crystal, space group, system, theory, result
6H-ZnS, -, "Pt_Zn defect (site 1 of 3), x_Pt = 16.7%", r2SCAN meta-GGA, unit cell dimension a 3.786 Å; cell length c 18.84 Å; ⟨d⟩ from the doped site to its 4 NNs 2.351 Å; relative variation of the volume per atom -0.430 %
Y4TeS4, P-1, -, r2SCAN meta-GGA, unit cell dimension a 3.985 Å; b 7.078 Å; cell length c 8.963 Å; theoretical density 4.367 g/cm3; average nearest-neighbor distance ⟨d_NN⟩ 2.734 Å; mean bond length at the Te site for 6-fold coordination 3.044 Å
Pb5SSe3Te, "Cm, no. 8", -, r2SCAN meta-GGA, unit cell dimension a 7.605 Å; b 4.391 Å; cell length c 18.09 Å
ZrTiAs2Te2, "Imm2, no. 44", -, r2SCAN meta-GGA, unit cell dimension a 3.669 Å; b 5.352 Å; cell length c 13.27 Å; theoretical density 6.935 g/cm3; average nearest-neighbor distance ⟨d_NN⟩ 2.765 Å; mean bond length at the Te site for 4-fold coordination 2.928 Å
La2Ni4AuSb3, P-4m2, "Cd substituting for Au, 1 in 4", r2SCAN meta-GGA, unit cell dimension a 4.451 Å; cell length c 9.999 Å; ⟨d⟩ from the doped site to its 4 NNs 2.563 Å; relative variation of the volume per atom 0.299 %
PtAl4Si, "P4/mmm, no. 123", "Bi_Si defect, 1 out of 4", r2SCAN meta-GGA, unit cell dimension a 4.307 Å; cell length c 5.867 Å; ⟨d⟩ from the doped site to its 8 NNs 2.841 Å; relative variation of the volume per atom 4.340 %
K2H2FeOF5, "C2/c, no. 15", -, r2SCAN meta-GGA, unit cell dimension a 9.686 Å; b 7.877 Å; cell length c 7.876 Å
MoReS3Te, "Pm, no. 6", -, r2SCAN+D3(BJ), unit cell dimension a 5.593 Å; b 3.219 Å; cell length c 6.741 Å; theoretical density 7.140 g/cm3; average nearest-neighbor distance ⟨d_NN⟩ 2.447 Å; β (conventional cell) 104.2 °